Relaxed structures from a DFT study of Mn on Ga's site at the Ga core of the Lomer edge dislocation in GaAs (F-43m)

They can include metastable forms and reference structures, such as a clean host or a free molecule. Learned potentials proposed many of the starting structures, and made any amorphous part.

The defect in the dipole's cell (As280Ga279Mn, charge +1, net moment 4.5 μB), relaxed in r2SCAN:
560
Lattice="19.9079 -20.1493 -2.0116 19.9108 20.1493 1.9971 0 0 16.0337" pbc="T T T"
Ga 19.948 -18.005 -0.008
As 22.041 -16.567 -0.011
As 18.071 -16.512 -0.009
Ga 20.444 -12.252 -0.01
Ga 24.435 -12.287 -0.011
Ga 16.55 -12.142 -0.008
Ga 12.634 -11.976 -0.006
As 26.51 -10.882 -0.01
As 18.536 -10.754 -0.009
As 22.457 -10.816 -0.011
As 10.618 -10.669 -0.005
As 14.641 -10.676 -0.008
Ga 8.637 -6.667 -0.002
Ga 12.619 -6.663 -0.008
Ga 16.518 -6.558 -0.009
Ga 20.376 -6.478 -0.01
Ga 24.384 -6.471 -0.01
Ga 28.472 -6.379 -0.011
Ga 32.584 -6.38 -0.012
As 10.629 -5.358 -0.004
As 6.729 -5.221 -0.001
As 14.526 -5.209 -0.007
As 18.372 -5.032 -0.008
As 22.327 -5.031 -0.009
As 26.361 -4.976 -0.011
As 34.694 -4.977 -0.012
As 30.528 -4.856 -0.011
Ga 9.398 -1.255 -0.004
Ga 11.866 -1.218 -0.004
Ga 5.559 -0.819 -0.002
Mn 15.482 -0.834 -0.01
Ga 19.667 -0.772 -0.008
Ga 1.541 -0.743 -0.001
Ga 23.721 -0.705 -0.009
Ga 37.322 -0.699 -0.014
Ga 27.818 -0.622 -0.01
Ga 33.231 -0.621 -0.013
As 19.552 -19.405 1.996
Ga 18.292 -15.097 1.995
Ga 22.258 -15.144 1.994
As 20.328 -13.675 1.994
As 24.346 -13.74 1.993
As 16.476 -13.518 1.996
Ga 18.54 -9.361 1.995
Ga 22.462 -9.371 1.993
Ga 26.502 -9.393 1.994
Ga 10.622 -9.324 1.998
Ga 14.638 -9.33 1.995
As 8.611 -8.011 2.001
As 12.634 -8.01 1.994
As 16.587 -7.931 1.994
As 20.48 -7.903 1.994
As 24.468 -7.93 1.994
As 28.514 -7.875 1.994
Ga 10.643 -4.026 1.998
Ga 6.847 -3.859 2.003
Ga 14.436 -3.832 1.99
Ga 18.17 -3.646 2.023
Ga 22.139 -3.602 1.996
Ga 26.226 -3.521 1.993
Ga 34.831 -3.522 1.992
Ga 30.529 -3.362 1.993
As 8.809 -2.519 2.006
As 12.467 -2.5 2.002
As 5.123 -2.211 2.002
As 16.185 -2.189 1.986
As 20.056 -2.161 2.001
As 24.064 -2.12 1.996
As 36.992 -2.118 1.99
As 28.226 -2.023 1.994
As 32.829 -2.024 1.992
Ga 8.18 1.915 2.006
Ga 12.959 1.951 2.013
Ga 4.053 2.098 2.003
Ga 17.128 2.059 1.994
Ga 21.18 2.134 1.994
Ga 25.125 2.203 1.996
Ga 35.921 2.205 1.989
Ga 28.79 2.682 1.994
Ga 32.257 2.682 1.992
As 10.577 3.142 2.017
As 6.236 3.466 2
As 14.96 3.457 2.006
As 19.069 3.546 1.987
As 23.059 3.629 1.995
As 26.766 3.933 1.994
As 34.28 3.933 1.99
As 30.523 4.279 1.993
Ga 8.597 7.725 2.002
Ga 12.628 7.717 2.001
Ga 16.704 7.857 1.999
Ga 20.694 7.89 1.997
Ga 24.594 8.007 1.996
Ga 28.512 8.174 1.994
As 10.615 9.244 2.001
As 14.628 9.261 2
As 18.684 9.329 1.999
As 22.605 9.39 1.997
As 26.504 9.473 1.996
Ga 24.641 13.586 1.998
Ga 16.764 13.678 1.999
Ga 20.771 13.671 1.998
As 18.823 15.121 1.998
As 22.785 15.112 1.997
Ga 19.949 -18.005 4
As 22.043 -16.568 3.998
As 18.072 -16.512 3.999
Ga 20.444 -12.252 3.998
Ga 24.435 -12.286 3.998
Ga 16.549 -12.142 4
Ga 12.634 -11.976 4.001
As 26.51 -10.881 3.999
As 18.535 -10.755 3.999
As 22.457 -10.816 3.997
As 10.618 -10.668 4.002
As 14.641 -10.676 3.999
Ga 8.636 -6.668 4.004
Ga 12.615 -6.666 3.996
Ga 16.511 -6.566 4.001
Ga 20.387 -6.49 4.005
Ga 24.385 -6.47 3.998
Ga 28.472 -6.378 3.997
Ga 32.584 -6.38 3.997
As 10.626 -5.358 4.002
As 6.727 -5.222 4.006
As 14.522 -5.213 3.993
As 18.379 -5.057 4.014
As 22.327 -5.031 4
As 26.362 -4.975 3.998
As 34.695 -4.977 3.996
As 30.528 -4.855 3.997
Ga 9.406 -1.235 4.009
Ga 11.842 -1.23 4.008
Ga 15.691 -0.853 3.997
Ga 5.553 -0.821 4.008
Ga 1.538 -0.743 4.008
Ga 19.694 -0.747 3.998
Ga 23.732 -0.701 3.999
Ga 37.322 -0.699 3.994
Ga 27.822 -0.622 3.998
Ga 33.231 -0.621 3.996
As 7.749 0.526 4.005
As 13.489 0.535 3.991
As 3.675 0.694 4.006
As 17.552 0.687 4.01
As 21.588 0.741 4.001
As 25.625 0.817 4
As 35.428 0.818 3.994
As 29.281 1.345 3.997
As 31.768 1.344 3.996
Ga 10.597 4.654 4.019
Ga 6.402 4.909 4.006
Ga 14.821 4.906 4.004
Ga 18.868 4.985 3.995
Ga 22.846 5.046 4
Ga 26.678 5.306 3.998
Ga 34.372 5.306 3.994
Ga 30.526 5.579 3.997
As 8.571 6.225 4.01
As 12.645 6.214 4.007
As 16.789 6.403 4.004
As 20.802 6.458 3.997
As 24.662 6.628 3.999
As 28.516 6.84 3.998
As 32.536 6.839 3.995
Ga 10.617 10.748 4.005
Ga 14.641 10.752 4.004
Ga 18.684 10.777 4.003
Ga 22.606 10.785 4.001
Ga 26.514 10.82 4
As 16.677 12.217 4.004
As 20.668 12.246 4.002
As 24.561 12.216 4.001
As 12.631 12.272 4.004
Ga 22.982 16.524 4.001
Ga 19.012 16.552 4.002
As 21.095 18.001 4
As 19.552 -19.405 6.004
Ga 18.292 -15.097 6.003
Ga 22.26 -15.144 6.002
As 20.329 -13.676 6.002
As 24.349 -13.742 6
As 16.477 -13.519 6.004
Ga 18.539 -9.364 6.004
Ga 22.465 -9.375 6.004
Ga 26.501 -9.391 6.002
Ga 10.62 -9.325 6.005
Ga 14.634 -9.333 6.005
As 8.609 -8.011 6.009
As 12.632 -8.01 6.001
As 16.585 -7.936 6.005
As 20.482 -7.91 6.007
As 24.467 -7.929 6.002
As 28.514 -7.875 6.002
Ga 10.62 -4.029 6.007
Ga 6.842 -3.861 6.012
Ga 14.396 -3.865 6.004
Ga 18.17 -3.631 6.006
Ga 22.137 -3.598 6.003
Ga 26.225 -3.521 6.002
Ga 34.83 -3.521 6
Ga 30.528 -3.362 6.001
As 8.793 -2.514 6.008
As 12.447 -2.515 6.01
As 5.117 -2.214 6.011
As 16.12 -2.218 6.016
As 20.054 -2.149 6.005
As 24.063 -2.118 6.004
As 36.991 -2.118 5.999
As 28.226 -2.023 6.002
As 32.828 -2.024 6
Ga 8.189 1.911 6.01
Ga 13.048 1.901 6.003
Ga 4.055 2.097 6.011
Ga 17.174 2.094 6.009
Ga 21.192 2.141 6.005
Ga 25.131 2.205 6.005
Ga 35.922 2.206 5.998
Ga 28.793 2.683 6.002
Ga 32.259 2.682 6
As 10.613 3.108 6.009
As 6.242 3.463 6.008
As 14.988 3.462 6.011
As 19.096 3.577 6.008
As 23.069 3.635 6.006
As 26.77 3.935 6.003
As 34.281 3.934 5.999
As 30.526 4.28 6.001
Ga 8.596 7.726 6.013
Ga 12.631 7.719 6.01
Ga 16.706 7.859 6.008
Ga 20.694 7.888 6.003
Ga 24.594 8.007 6.004
Ga 28.512 8.175 6.001
As 10.616 9.244 6.01
As 14.629 9.262 6.009
As 18.685 9.33 6.007
As 22.604 9.388 6.004
As 26.504 9.474 6.004
Ga 24.64 13.585 6.006
Ga 16.764 13.677 6.008
Ga 20.771 13.67 6.007
As 18.823 15.12 6.006
As 22.784 15.111 6.005
Ga 19.949 -18.005 8.008
As 22.043 -16.568 8.006
As 18.072 -16.512 8.007
Ga 20.444 -12.254 8.006
Ga 24.437 -12.289 8.005
Ga 16.549 -12.143 8.009
Ga 12.632 -11.977 8.011
As 26.51 -10.882 8.004
As 18.535 -10.757 8.007
As 22.459 -10.821 8.005
As 10.619 -10.665 8.012
As 14.639 -10.678 8.009
Ga 8.631 -6.67 8.015
Ga 12.605 -6.673 8.008
Ga 16.509 -6.566 8.007
Ga 20.38 -6.482 8.007
Ga 24.383 -6.47 8.006
Ga 28.471 -6.378 8.006
Ga 32.583 -6.38 8.005
As 10.62 -5.361 8.012
As 6.724 -5.223 8.016
As 14.512 -5.227 8.009
As 18.368 -5.043 8.008
As 22.325 -5.028 8.008
As 26.36 -4.975 8.006
As 34.694 -4.977 8.005
As 30.527 -4.855 8.006
Ga 9.402 -1.239 8.013
Ga 11.837 -1.242 8.014
Ga 5.553 -0.821 8.015
Ga 15.68 -0.824 8.009
Ga 1.538 -0.743 8.016
Ga 19.695 -0.746 8.009
Ga 23.732 -0.7 8.008
Ga 37.322 -0.699 8.003
Ga 27.822 -0.622 8.007
Ga 33.232 -0.621 8.004
As 7.75 0.526 8.012
As 13.486 0.526 8.015
As 3.675 0.693 8.014
As 17.557 0.692 8.011
As 21.589 0.743 8.01
As 25.626 0.818 8.009
As 35.428 0.818 8.002
As 29.282 1.345 8.006
As 31.769 1.345 8.005
Ga 10.614 4.634 8.013
Ga 6.406 4.908 8.012
Ga 14.825 4.906 8.013
Ga 18.88 5.003 8.012
Ga 22.851 5.051 8.011
Ga 26.681 5.308 8.007
Ga 34.373 5.306 8.003
Ga 30.527 5.579 8.005
As 8.581 6.215 8.013
As 12.649 6.212 8.013
As 16.792 6.405 8.014
As 20.812 6.47 8.012
As 24.666 6.632 8.009
As 28.519 6.842 8.007
As 32.536 6.84 8.003
Ga 10.618 10.749 8.013
Ga 14.642 10.753 8.013
Ga 18.685 10.776 8.012
Ga 22.604 10.781 8.011
Ga 26.513 10.819 8.008
As 16.678 12.217 8.012
As 20.668 12.246 8.011
As 24.559 12.214 8.01
As 12.632 12.273 8.013
Ga 22.978 16.523 8.01
Ga 19.01 16.552 8.011
As 21.091 18.001 8.009
As 19.553 -19.405 10.013
Ga 18.291 -15.097 10.012
Ga 22.259 -15.144 10.011
As 20.328 -13.676 10.011
As 24.346 -13.741 10.01
As 16.476 -13.519 10.013
Ga 18.54 -9.364 10.011
Ga 22.465 -9.375 10.008
Ga 26.503 -9.393 10.009
Ga 10.62 -9.324 10.019
Ga 14.635 -9.333 10.012
As 8.61 -8.01 10.021
As 12.633 -8.01 10.017
As 16.585 -7.936 10.011
As 20.483 -7.91 10.007
As 24.469 -7.931 10.009
As 28.514 -7.875 10.01
Ga 10.619 -4.029 10.017
Ga 6.842 -3.861 10.021
Ga 14.396 -3.866 10.013
Ga 18.171 -3.632 10.01
Ga 22.137 -3.598 10.012
Ga 26.225 -3.521 10.011
Ga 34.83 -3.521 10.009
Ga 30.528 -3.362 10.01
As 8.793 -2.514 10.017
As 12.448 -2.516 10.021
As 5.118 -2.213 10.019
As 16.12 -2.218 10.003
As 20.054 -2.149 10.014
As 24.063 -2.118 10.012
As 36.991 -2.118 10.007
As 28.226 -2.023 10.011
As 32.828 -2.024 10.008
Ga 8.189 1.912 10.016
Ga 13.048 1.901 10.025
Ga 4.055 2.097 10.018
Ga 17.174 2.094 10.013
Ga 21.192 2.142 10.014
Ga 25.131 2.205 10.013
Ga 35.922 2.206 10.006
Ga 28.793 2.683 10.01
Ga 32.259 2.682 10.009
As 10.613 3.108 10.017
As 6.241 3.464 10.015
As 14.989 3.463 10.018
As 19.096 3.577 10.017
As 23.069 3.635 10.015
As 26.771 3.935 10.011
As 34.281 3.934 10.008
As 30.526 4.28 10.01
Ga 8.597 7.725 10.013
Ga 12.631 7.719 10.016
Ga 16.706 7.859 10.018
Ga 20.695 7.888 10.021
Ga 24.595 8.007 10.015
Ga 28.513 8.176 10.011
As 10.616 9.244 10.016
As 14.63 9.262 10.017
As 18.686 9.33 10.018
As 22.605 9.389 10.018
As 26.504 9.475 10.014
Ga 24.638 13.584 10.014
Ga 16.763 13.677 10.016
Ga 20.769 13.67 10.016
As 18.822 15.12 10.015
As 22.782 15.111 10.014
Ga 19.948 -18.005 12.017
As 22.041 -16.567 12.015
As 18.071 -16.513 12.016
Ga 20.444 -12.252 12.015
Ga 24.435 -12.287 12.014
Ga 16.549 -12.142 12.017
Ga 12.634 -11.976 12.02
As 26.51 -10.882 12.013
As 18.535 -10.755 12.016
As 22.457 -10.817 12.014
As 10.618 -10.668 12.022
As 14.641 -10.676 12.018
Ga 8.637 -6.668 12.026
Ga 12.615 -6.666 12.022
Ga 16.512 -6.567 12.014
Ga 20.388 -6.491 12.009
Ga 24.386 -6.471 12.014
Ga 28.472 -6.379 12.014
Ga 32.583 -6.38 12.014
As 10.627 -5.358 12.024
As 6.729 -5.221 12.026
As 14.524 -5.215 12.025
As 18.38 -5.058 12.002
As 22.328 -5.031 12.014
As 26.362 -4.976 12.015
As 34.694 -4.977 12.013
As 30.528 -4.855 12.014
Ga 9.408 -1.232 12.017
Ga 11.843 -1.23 12.019
Ga 15.691 -0.853 12.021
Ga 5.554 -0.82 12.022
Ga 1.539 -0.743 12.024
Ga 19.694 -0.747 12.02
Ga 23.732 -0.7 12.017
Ga 37.322 -0.699 12.011
Ga 27.822 -0.622 12.015
Ga 33.231 -0.621 12.012
As 7.75 0.527 12.019
As 13.49 0.536 12.038
As 3.676 0.694 12.023
As 17.552 0.688 12.013
As 21.588 0.742 12.018
As 25.625 0.818 12.017
As 35.428 0.818 12.01
As 29.282 1.345 12.014
As 31.769 1.345 12.013
Ga 10.598 4.654 12.008
Ga 6.402 4.909 12.019
Ga 14.821 4.906 12.022
Ga 18.868 4.986 12.029
Ga 22.846 5.047 12.021
Ga 26.679 5.307 12.016
Ga 34.372 5.306 12.012
Ga 30.526 5.579 12.014
As 8.571 6.225 12.015
As 12.645 6.214 12.019
As 16.789 6.403 12.023
As 20.803 6.459 12.028
As 24.662 6.629 12.019
As 28.517 6.841 12.015
As 32.535 6.84 12.013
Ga 10.618 10.748 12.021
Ga 14.641 10.752 12.022
Ga 18.684 10.777 12.022
Ga 22.606 10.786 12.021
Ga 26.514 10.821 12.019
As 16.677 12.217 12.021
As 20.668 12.247 12.02
As 24.561 12.217 12.02
As 12.631 12.272 12.021
Ga 22.979 16.523 12.018
Ga 19.01 16.552 12.019
As 21.091 18.001 12.017
As 19.554 -19.405 14.021
Ga 18.291 -15.097 14.02
Ga 22.258 -15.144 14.019
As 20.328 -13.675 14.019
As 24.345 -13.74 14.018
As 16.476 -13.518 14.021
Ga 18.54 -9.361 14.02
Ga 22.462 -9.371 14.019
Ga 26.502 -9.393 14.018
Ga 10.622 -9.324 14.026
Ga 14.638 -9.33 14.022
As 8.611 -8.011 14.029
As 12.634 -8.01 14.024
As 16.588 -7.931 14.022
As 20.481 -7.904 14.02
As 24.468 -7.93 14.018
As 28.513 -7.875 14.018
Ga 10.644 -4.025 14.027
Ga 6.849 -3.858 14.032
Ga 14.437 -3.834 14.026
Ga 18.172 -3.647 13.993
Ga 22.141 -3.602 14.019
Ga 26.226 -3.521 14.019
Ga 34.831 -3.522 14.017
Ga 30.528 -3.362 14.018
As 8.81 -2.518 14.017
As 12.469 -2.5 14.028
As 5.124 -2.21 14.028
As 16.187 -2.192 14.032
As 20.057 -2.161 14.017
As 24.064 -2.119 14.02
As 36.992 -2.118 14.015
As 28.226 -2.023 14.019
As 32.829 -2.024 14.017
Ga 8.181 1.915 14.02
Ga 12.96 1.951 14.015
Ga 4.053 2.098 14.027
Ga 17.128 2.059 14.029
Ga 21.18 2.134 14.025
Ga 25.125 2.204 14.022
Ga 35.921 2.205 14.014
Ga 28.79 2.682 14.018
Ga 32.257 2.682 14.018
As 10.578 3.141 14.009
As 6.237 3.466 14.024
As 14.96 3.458 14.022
As 19.069 3.547 14.038
As 23.059 3.629 14.026
As 26.766 3.933 14.02
As 34.28 3.933 14.016
As 30.523 4.279 14.018
Ga 8.597 7.725 14.024
Ga 12.628 7.717 14.025
Ga 16.704 7.857 14.027
Ga 20.695 7.89 14.027
Ga 24.594 8.007 14.023
Ga 28.512 8.175 14.02
As 10.615 9.244 14.025
As 14.628 9.261 14.026
As 18.684 9.329 14.026
As 22.605 9.39 14.025
As 26.504 9.474 14.022
Ga 24.642 13.587 14.025
Ga 16.764 13.678 14.025
Ga 20.771 13.671 14.024
As 18.823 15.121 14.023
As 22.785 15.112 14.023
As 7.763 0.529 16.029
As 17.486 0.615 16.028
As 3.679 0.695 16.031
As 13.403 0.654 16.032
As 21.563 0.73 16.026
As 25.615 0.815 16.025
As 35.428 0.818 16.019
As 29.279 1.345 16.023
As 31.766 1.344 16.022
Ga 10.6 4.65 16.029
Ga 6.401 4.91 16.029
Ga 14.817 4.899 16.03
Ga 18.869 4.99 16.029
Ga 22.846 5.048 16.027
Ga 26.678 5.306 16.024
Ga 34.372 5.306 16.02
Ga 30.525 5.579 16.022
As 8.572 6.223 16.03
As 12.644 6.213 16.03
As 16.785 6.4 16.03
As 20.803 6.461 16.029
As 24.662 6.629 16.026
As 28.516 6.84 16.024
As 32.535 6.839 16.021
Ga 10.617 10.748 16.03
Ga 14.64 10.752 16.029
Ga 18.684 10.777 16.03
Ga 22.606 10.786 16.028
Ga 26.514 10.82 16.027
As 16.677 12.217 16.029
As 20.668 12.247 16.028
As 24.561 12.216 16.028
As 12.631 12.272 16.029
Ga 22.983 16.524 16.027
Ga 19.012 16.552 16.027
As 21.095 18.002 16.026
